Within PBE0-D3(BJ) on r2SCAN+rVV10 geometries, the reaction Si-O + NH3 → Si-NH2 + H-O of one molecule with one Si-O bond in non-crystalline SiO2 with 1 mol of OH per 6 mol of Si (simulation cell Si36O75H6) (one site picked for a low-lying product, d(Si–O) = 1.62 Å, ∠Si–O–Si = 152°, attacked Si bound to 4 O, leaving O to 2 Si) (remark: not checked against measurements; the glass is a bond-switching model) is found to have an energy of the pre-reaction complex relative to the gas-phase molecule and the bare glass of -0.77 eV.
The reaction Si-N + NH3 → Si-NH2 + H-N of one molecule with one Si-N bond in amorphous SiOCN (hydrogen content 11 at.%, cell composition Si40O40N18C10H14) (single representative site, d(Si–N) = 1.77 Å, attacked Si coordination: 1 O + 3 N, leaving N coordination: 3 Si, ∠Si–N–Si = 119° and 122° to the breaking bond) was studied in PBE0-D3(BJ) on r2SCAN+rVV10 geometries (remark: not checked against measurements; the glass is a bond-switching model), where its energy of the pre-reaction complex relative to the gas-phase molecule and the bare glass equals -0.53 eV.
The reaction Si-CH3 + H2 → Si-H + CH4 of one molecule with one Si-CH3 bond in hydrogenated amorphous silicon carbonitride (SiCN:H) with 39% H (modelled as Si36N22C28H54) (at one 1.87 Å bond picked as typical, with the attacked Si bonded to 1 H and 3 C, and the leaving C to 3 H and 1 Si at angles of 105°, 113° and 114° to the bond) was studied in PBE0-D3(BJ) on r2SCAN+rVV10 geometries (remark: not checked against measurements; the glass is a bond-switching model), where its energy of the pre-reaction complex relative to the gas-phase molecule and the bare glass equals -0.16 eV.
Within PBE0-D3(BJ) on r2SCAN+rVV10 geometries, the reaction Y-O + H2O → Y-OH + H-O of one molecule with one Y-O bond in a-Y2Si2O7 (at one representative 2.31 Å Y–O bond, attacked Y coordinated by 7 O, leaving O by 1 Si and 2 Y at 87° and 127° to that bond) (remark: not checked against measurements; a learned potential made the glass; other bonds change too; the search is unsure in glasses with a metal) is found to have an energy of the pre-reaction complex relative to the gas-phase molecule and the bare glass of -0.19 eV.
Within r2SCAN on r2SCAN+rVV10 geometries, the reaction Si-O + H2O → Si-OH + H-O of one molecule with one Si-O bond in carbon-doped oxide (SiCOH) with one CH3 for every three Si (amorphous Si30C10O55H30 model) (one site selected for low final-state energy, d(Si–O) = 1.63 Å, ∠Si–O–Si = 151°, attacked Si with 3 O and 1 C neighbors, leaving O with 2 Si) (remark: not checked against measurements; the glass is a bond-switching model) is found to have an energy of the pre-reaction complex relative to the gas-phase molecule and the bare glass of 0.18 eV.
The reaction P=O + HF → P(F)-OH of one molecule with one P=O bond in Si28B6P4O75 model of BPSG with three B and two P for every 14 Si (at one 1.45 Å bond picked as typical, with the attacked P bonded to O at 1.45, O at 1.57, O at 1.57 and O at 1.58 Å, and the double bond's O to P at 1.45 Å, the 2nd of 2 such) was studied in r2SCAN+rVV10 (remark: not checked against measurements; the glass is a bond-switching model), where its energy of the pre-reaction complex relative to the gas-phase molecule and the bare glass equals -0.90 eV.
Within r2SCAN on r2SCAN+rVV10 geometries, the reaction Si-C + HF → Si-F + H-C of one molecule with one Si-C bond in H-free amorphous silicon oxycarbide with 9 at.% C (Si42C10O64 model) (Si–C 1.89 Å, one bond taken as typical, target Si linked to 3 O and 1 C, outgoing C linked to 4 Si at 107°/114°/117° to the bond) (remark: not checked against measurements; the glass is a bond-switching model) is found to have an energy of the pre-reaction complex relative to the gas-phase molecule and the bare glass of -0.26 eV.
The reaction Si-Si + NH3 → Si-NH2 + H-Si of one molecule with one Si-Si bond in Si44O66 model of amorphous SiOₓ with x = 1.5 (attack on Si bonded to 2 O and 2 Si at one representative 2.29 Å bond, displacing Si bonded to 1 O and 3 Si at 101°, 104° and 110° to the breaking bond) was studied in rev-vdW-DF2 on r2SCAN+rVV10 geometries (remark: not checked against measurements; the glass is a bond-switching model), where its energy of the pre-reaction complex relative to the gas-phase molecule and the bare glass equals -0.58 eV.
The reaction Si-O + HCl → Si-Cl + H-O of one molecule with one Si-O bond in P-doped silica glass (PSG, atomic P/Si = 1/8, Si32P4O74 supercell) (site selected as typical, Si–O distance 1.61 Å, first shell of 4 O for the attacked Si and 2 Si for the leaving O, Si–O–Si = 158°) was studied in r2SCAN on r2SCAN+rVV10 geometries (remark: not checked against measurements; the glass is a bond-switching model), where its energy of the pre-reaction complex relative to the gas-phase molecule and the bare glass equals -0.05 eV.
Within r2SCAN on r2SCAN+rVV10 geometries, the reaction Ta-N + H2O → Ta-OH + H-N of one molecule with one Ta-N bond in amorphous Ta3N5 (at one 2.09 Å bond picked as typical, with the attacked Ta bonded to 5 N, and the leaving N to 4 Ta at angles of 97°, 99° and 148° to the bond) (remark: not checked against measurements; a learned potential made the glass; other bonds change too; the search is unsure in glasses with a metal) is found to have an energy of the pre-reaction complex relative to the gas-phase molecule and the bare glass of -0.28 eV.
The reaction Si-O + HCl → Si-Cl + H-O of one molecule with one Si-O bond in F-doped silicon oxide (SiOF) with 7 at.% F (amorphous Si36F8O68 model) (one representative site, d(Si–O) = 1.6 Å, ∠Si–O–Si = 136°, attacked Si bound to 3 O + 1 F, leaving O to 2 Si) was studied in rev-vdW-DF2 on r2SCAN+rVV10 geometries (remark: not checked against measurements; the glass is a bond-switching model), where its energy of the pre-reaction complex relative to the gas-phase molecule and the bare glass equals 0.93 eV.
The reaction Si-O + H2O → Si-OH + H-O of one molecule with one Si-O bond in ordinary-density a-SiO2 constructed with a bond-switching algorithm (site selected as typical, Si–O distance 1.61 Å, first shell of 4 O for the attacked Si and 2 Si for the leaving O, Si–O–Si = 166°) was studied in PBE0-D3(BJ) on r2SCAN+rVV10 geometries (remark: not checked against measurements; the glass is a bond-switching model), where its energy of the pre-reaction complex relative to the gas-phase molecule and the bare glass equals -0.34 eV.